Pd6SnGeSi (P-6); PBE+SOC; average DOS within approximately ±0.2 eV of the Fermi level: 0.222 states/eV per atom
ordered In$_{0.5}$Al$_{0.5}$As (P-6m2); TPSS (remark: doubtful); average DOS within approximately ±0.2 eV of the Fermi level: 0.277 states/eV per atom
YTiO$_3$ (R-3c), at the lattice parameters of YAlO$_3$; PBE; average DOS within approximately ±0.2 eV of the Fermi level: 0.434 states/eV per atom; largest local magnetic moment (spin contribution): 0.466 μB [measured: unstrained YTiO3 (Pnma): ordered moment = 0.77 μB (powder, for Ti, low temperature, neutron diffraction)]
ThPd (Pnma), under biaxial strain of +0.5% in the (001) plane; r2SCAN; average DOS within approximately ±0.2 eV of the Fermi level: 0.823 states/eV per atom; strain energy: 0.326 meV per atom; average in-plane normal stress (+ tensile, − compressive): 0.358 GPa
In$_2$AsBi (P-4m2); PBEsol; average DOS within approximately ±0.2 eV of the Fermi level: 0.423 states/eV per atom; average v$_F$: 9.758 10⁵ m/s
WHfCAl (R3m); PBE; average DOS within approximately ±0.2 eV of the Fermi level: 0.458 states/eV per atom; average v$_F$: 3.934 10⁵ m/s; Voigt–Reuss–Hill shear modulus: 70.62 GPa; Hill-averaged Young's modulus: 185.6 GPa; elastic constant C$_{11}$: 305.2 GPa; elastic constant C$_{12}$: 90.56 GPa
Pb2RuZrO6 (I4/m); PW91; average DOS within approximately ±0.2 eV of the Fermi level: 0.288 states/eV per atom; near-E$_F$ spin polarization: -92.98 %; largest local magnetic moment (spin contribution): 1.360 μB
PtAu (P-6m2), under biaxial strain of +1.5% in the (0001) plane; revPBE (remark: doubtful); average DOS within approximately ±0.2 eV of the Fermi level: 0.577 states/eV per atom; strain energy: 6.564 meV per atom